Calculated properties

With r2SCAN+rVV10 on rescaled rev-vdW-DF2 geometries, we obtain for O in a subsurface interstitial site of stepped Rh(211) (O coverage 5.6 atoms/nm² (4 per cell), most weakly bound atom at its most stable subsurface site within 2.15 Å of the surface, the rest staying adsorbed) (remark: the same calculation in rev-vdW-DF2 missed its lab check on pure metals; the slab may have a lower magnetic state) an energy with respect to surface-adsorbed O of 1.98 eV.
Calculations on interstitial O in the subsurface of Ni/Si-terminated NiSi(010) (with b < a < c, 5.2 O/nm² adsorbed layer (3 per cell), its most weakly bound atom at the lowest-energy site at depths up to 2.15 Å, the rest of the layer staying on the surface) with rev-vdW-DF2 (remark: this method missed its lab check on pure metals; a whole plane shifted sideways, so it may depend on the slab's size; metastable, as a structure with a displaced host atom lies lower) yield an energy with respect to surface-adsorbed O of 1.81 eV.
With rev-vdW-DF2, we obtain for subsurface interstitial O in the ferromagnetic Co(0001) slab (O coverage 4.2 atoms/nm² (2 per cell), most weakly bound atom at its most stable subsurface site within 2.15 Å of the surface, the rest staying adsorbed) (remark: this method missed its lab check on pure metals) an energy with respect to surface-adsorbed O of 2.34 eV.
With RPBE on rescaled rev-vdW-DF2 geometries, we obtain for O occupying an interstitial site under the N-terminated (10-11) surface of epsilon-TaN (weakest-bound of 8 O_ads per cell (9.5 nm⁻²) taken to its lowest-energy site with depth between 2.15 and 4.3 Å, the rest remaining O_ads) (remark: the same calculation in rev-vdW-DF2 missed its lab check on pure metals; the layer reconstructs the surface, and other reconstructions may be lower; a whole plane shifted sideways, so it may depend on the slab's size; metastable, as a structure with a displaced host atom lies lower; reference state: metastable, as a structure with a displaced host atom lies lower) an energy with respect to surface-adsorbed O of 1.94 eV.